Calculated properties

rev-vdW-DF2 predicts that rhombohedral Lu2S3 [R-3m, rhombohedral] (+2% (0001) biaxial strain, out-of-plane dimension fixed) has an effective mass of electrons of 0.59 m_0.

DFT-PBEsol predicts that rhombohedral ordered Cd0.2Hg0.4Zn0.4S [R3m, rhombohedral] has an effective mass of electrons of 0.06 m_0.

DFT-r2SCAN gives orthorhombic Ti2Pd2GaSb [Ama2, orthorhombic] (remark: doubtful) an effective mass of electrons of 1.13 m_0.

DFT-r2SCAN gives orthorhombic Ga2AlSb2P [Imm2, orthorhombic] an effective mass of electrons of 0.26 m_0.

DFT-PBEsol predicts that Rh4Sb4SeS3 [R3] (+3% biaxial strain in the (0001) plane) (remark: doubtful) has an effective mass of electrons of 1.93 m_0.

rev-vdW-DF2 gives PdSe5SF2 [P1] an effective mass of electrons of 0.78 m_0.

DFT-HSE06 predicts that rhombohedral CoSnBr6 [R-3, rhombohedral] has an effective mass of electrons of 0.45 m_0.

MS0 predicts that LiNbRhIn [F-43m] has an effective mass of electrons of 0.34 m_0.